Calculated properties

## beta-Nb2N [P-31m]
r²SCAN+rVV10 results
volume: 13.4 A^3/atom